Computed values

- trigonal Ba<sub>2</sub>CdZnO<sub>2</sub>S<sub>2</sub> [P3m1], neutral sulfur vacancy (V<sub>S</sub>) (next to 3 Zn), periodic cell with 32 atoms: HSE06 mean outward NN displacement Δr around the defect -0.171 Å, largest displacement of a host atom 1.172 Å
- antifluorite Mg2Ge [Fm-3m], neutral Ge-on-Mg antisite, 24-atom cell: r2SCAN mean outward NN displacement Δr around the defect 0.014 Å, largest displacement of a host atom 0.014 Å
- YAuSi [P63/mmc], neutral Y vacancy, 24-atom cell: r2SCAN mean outward NN displacement Δr around the defect -0.017 Å, largest displacement of a host atom 0.064 Å
- tetragonal Y<sub>2</sub>MnIr<sub>4</sub>Si<sub>3</sub> [P-4m2], neutral yttrium vacancy (V<sub>Y</sub>), periodic cell with 30 atoms: r2SCAN (remark: not the ground state) mean outward NN displacement Δr around the defect -0.015 Å, largest displacement of a host atom 0.151 Å